First-principles data

We ran r2SCAN+rVV10 on monoclinic SrCeCuSe<sub>4</sub> (space group P2<sub>1</sub>/m, no. 11) and found that its magnetic moment per atom is 0.0 μB per atom.

We ran r2SCAN meta-GGA on monoclinic K<sub>4</sub>V(CN)<sub>6</sub> (space group P2<sub>1</sub>/c, no. 14) and found that its magnetic moment per atom is 0.1 μB per atom.